Calculated properties

- NbC (space group Fm-3m), interstitial Ag: optB86b-vdW on r2SCAN geometries (remark: not checked against measurements; it pushes an atom of C off its site) solution energy of Ag relative to bulk Ag 8.70 eV
- wurtzite AlN (space group P63mc), Be on Al's site next to a vacancy of N, charge +1, spin 1/2, about Cs symmetry, nucleus: Al with 4 N at 1.88 to 1.91 Å, 3.0 Å from the atom with the most spin, mean of 2 alike: PBEsol on HSE06 geometries (remark: the isotropic part lacks core polarization) isotropic ²⁷Al HFCC 11.2 MHz, ²⁷Al anisotropic hyperfine constant b (A∥ = a + 2b) 0.84 MHz
- interstitially dissolved F in the subsurface region of CoAl(110) terminated by Al and Co, the most weakly bound atom of an adsorbed layer of 4.4 F atoms/nm² (3 per cell), with the others left on the surface, most stable site 2.15 to 4.3 Å deep: rev-vdW-DF2 (remark: this method missed its lab check on pure metals; metastable, as a structure with a displaced host atom lies over 1 eV lower) ΔE vs. F(ads) 4.48 eV
- ordered Hf0.5Zr0.5O2 (space group Pc, no. 7), complex of a La-for-Hf substitution and a Ti-for-Hf substitution (La_Hf–Ti_Hf), an ordered alloy, in its lowest form at each charge: hybrid DFT (HSE06) (remark: the pair may not be bound; the supercell may bias an open shell's anisotropy; its two charges lie on unlike sites or axes; not checked against measurements) ε(-2/-3) − E_VBM at ΔV/V = -1.5% (hydrostatic) 5.345 eV, ε(-2/-3) − E_VBM at ΔV/V = +1.5% (hydrostatic) 5.189 eV, CTL (-2/-3) referenced to the valence band edge, -2% in-plane biaxial strain on (001) 5.236 eV, defect level E(-2/-3) − Ev, uniaxially stressed along [100] to -1% strain 5.242 eV, defect level E(-2/-3) − Ev, uniaxially stressed along [100] to +1% strain 5.294 eV
- (111) face of bare platinum, ordered monolayer of the alcohol C4H10O (R-OH → RO* + ½ H2, R = butyl), 5 molecules per nm², 1 per cell: optB88-vdW on rev-vdW-DF2 geometries (remark: this kind of calculation missed its lab check; such changes were mostly too negative; noisy by about 0.05 eV) overlayer-induced change in work function ΔW -1.26 eV
- Ge(111) with a full layer of F, one on each top Ge atom, etch step (*Ge)3GeF + HCl(g) → (*Ge)2GeClF + *GeH (HCl breaking the Ge-Ge back bond), 1.25 nm² cell: ωB97M-V//r2SCAN+rVV10 (remark: not checked against measurements) binding energy of the reactant on the surface before reaction (negative if bound) -0.16 eV, reaction energy referenced to the separated reactants 0.23 eV
- thermal ALD of RhAl on Al/Rh-terminated RhAl(110) from Rh(acac)3, then Al(N(CH3)2)3, then H2, doses: 10 Pa for 2 s then 100 Pa for 10 s then 100 Pa for 10 s, with 5 s purges, acac: acetylacetonate: a mean-field microkinetic model on rev-vdW-DF2 (worse than guessing on published processes) (remark: this model missed its lab check; the model has no sink for the precursor's carbon, so any that stays limits growth; self-limited growth, off the film's composition, with solid Al2O3 favoured) net Rh growth per cycle at 400 °C 0.18 atoms/nm²
- rutile O2Sn (space group P4_2/mnm, no. 136), complex of a Zn-for-Sn substitution and a H interstitial defect (Zn_Sn–H_i), in its lowest form at each charge: DFT (r2SCAN) (remark: not checked against measurements) charge-state -1 relaxation volume, Fermi level pinned to the valence band edge 2.9 Å³, relaxation volume of the defect with charge -1, electron chemical potential at the CBM -5.7 Å³, linear strain dependence of the formation energy under in-plane biaxial tension on (001), defect charge -1, Fermi level pinned at the valence band edge -78 meV/%, strain sensitivity of the defect formation energy under [100] uniaxial tensile stress, signed minimum over orientations (q = -1, Fermi level at VBM) -22 meV/%, upper limit over orientations of the formation energy vs. tensile strain slope, uniaxial stress along [100], charge -1, Fermi energy at the valence band edge -9 meV/%
- amorphous ternary oxide containing indium and gallium in a mole ratio of 3 to 1, mean spectrum of 8 random O atoms, defect-free, quenched sample 5, 1 eV broadening, energy scale calibrated to ZnO's measured peak: r2SCAN with half a core hole (remark: not checked against measurements; a learned potential made the glass) O K-edge absorption intensity at the top of peak 1 of 2 (as a cross section) 1.04 Mb, O K-edge XAS peak cross-section (peak 2 of 2) 0.85 Mb
- slab model of the orthorhombic Pca21 Hf0.5Zr0.5O2 (100) surface (free-standing, 6 cation layers), polar axis c, Hf and Zr in alternate planes, 1×2 cell, bare, doped with 1 Ce for Hf per 51 Å² cell, dopants in the middle layers: r2SCAN on r2SCAN+rVV10 geometries (remark: not checked against measurements; its sign can depend on which middle layer the dopants took) doping-induced change in the vacuum-level step (face with the higher undoped vacuum level minus face with the lower) 0.05 eV
- hydroxylated β-Ga2O3(010) with 5.8 terminal and 5.8 bridging OH/nm², reaction O-SnMe(NMe2)2* + H2O → O-SnMe(NMe2)(OH)* + HNMe2 (co-reactant's ligand exchange; following O-H* + SnMe(NMe2)3 → O-SnMe(NMe2)2* + HNMe2; the grafted Sn is bonded to one O and one OH of the surface), 1.37 nm² cell: transition-state theory on ωB97M-V//r2SCAN+rVV10 (remark: r2SCAN+rVV10 missed its lab check on barriers; a higher saddle may lie on the way; the barrier may be largely the molecule's release from another site) log₁₀ of the rate of crossing the barrier from the gas, per free site, in s⁻¹, at p = 1 Torr and T = 100 °C -0.7, log₁₀ of the rate of crossing the barrier from the gas, per free site, in s⁻¹, at p = 1 Torr and T = 200 °C -0.3, log₁₀ of the rate of crossing the barrier from the gas, per free site, in s⁻¹, at p = 1 Torr and T = 300 °C 0.0, log₁₀ of the rate of crossing the barrier from the gas, per free site, in s⁻¹, at p = 1 Torr and T = 400 °C 0.3, log10 k (s⁻¹) for barrier crossing from the adsorbed state, 100 °C 1.0, log10 k (s⁻¹) for barrier crossing from the adsorbed state, 200 °C 3.4
- wurtzite GaN (space group P63mc), Mg on Ga's site next to interstitial Be, charge +1: DFT (r2SCAN) (remark: such values missed their lab check) N 1s binding-energy shift from the defect-free crystal in the initial-state approximation (average of 2 atoms 1.5 Å from the defect center) 0.56 eV, defect-induced change in the 1s binding energy of one nitrogen atom 2.6 Å from the center of the defect (initial-state model, relative to the perfect crystal) -0.43 eV, defect-induced change in the 1s binding energy of one nitrogen atom 2.7 Å from the center of the defect (initial-state model, relative to the perfect crystal) 1.03 eV, defect-induced change in the 1s binding energy of one nitrogen atom 2.8 Å from the center of the defect (initial-state model, relative to the perfect crystal) -0.52 eV, defect-induced change in the 1s binding energy of one nitrogen atom 3.0 Å from the center of the defect (initial-state model, relative to the perfect crystal) 0.42 eV
- Y-substituted perovskite BaTiO3 (1 Y_Ti + 1 H_i per 8 f.u.), lowest arrangement found, stress-free, space group P1, pseudocubic axes a ≤ b ≤ c, single domain at 0 K and fixed strain: r2SCAN+rVV10 with PBEsol's Born charges and ε∞ (remark: this method missed its lab check; seems to include a switch that may be irreversible; the cell is polar, so this may be a frozen ferroelectric's response) dielectric constant along a between fields of ±1 MV/cm 81.5, induced dipole moment per unit volume along a at 1 MV/cm (stiffer bias polarity) 3.27 μC cm⁻², dielectric energy density under 1 MV/cm applied in the less polarizable sense along a 1.59 J/cm³, induced dipole moment per unit volume along a at 1 MV/cm (softer bias polarity) 10.98 μC cm⁻², energy storage density at 1 MV/cm along the a axis, in the softer sense 4.79 J/cm³
- rhombohedral Bi2Se3, Nb-for-Bi substitution (Nb_Bi): hybrid DFT (HSE06) (remark: a further charge may be stable; this method missed its lab check) most positive stable charge 2 e, lowest charge state that is stable 0.00 e
- bare W(110), W atom (in Cl4W; bonded to 4 Cl, and to 4 W of the surface) of reacted WCl6 (split into Cl4W (on W) and 2 × Cl (on W)), coverage 0.88 per nm²: r2SCAN ΔSCF on r2SCAN+rVV10 geometries (remark: not checked against measurements; other products may be lower; less sure for a transition metal in a compound) W 4f7/2 BE shift from W with 6 bonded Cl neighbors in WCl6 vapor (WF of the adsorbate-free surface added) -6.61 eV, initial-state W 4f7/2 binding energy shift (vs. W bound to 6 Cl in gaseous WCl6, work function of the adsorbate-free surface added) -3.57 eV, final-state (FS) term of the W 4f7/2 CLS (ref. W bound to 6 Cl in WCl6 gas, adsorbate-free surface WF added) -3.04 eV
- scission of the Zn-O linkage in Zn(OH)(H2O)2-OIn(OH)2(H2O), a cluster model for an oxide containing In, Ga, Zn or Sn such as IGZO or ITO, by H2C2O4 in water, 3 further explicit waters, etchant at 1 mol/L, a path on which the metal first binds the new group: ωB97M-V/C-PCM//B3LYP-D4 (remark: this method missed its lab check; the metal has fewer neighbors than in many solids, so may react far more easily than its film; the metal may hold too few waters; ωB97M-V's barriers on metals are below measured ones; forms with a further bridge, which can be much lower, were left out) overall free-energy barrier ΔG‡ (25 °C, largest climb from the reactants or any earlier minimum) 24.3 kJ/mol, log10 of the Eyring rate constant per bond (s⁻¹) at 25 °C and 1 M etchant 8.5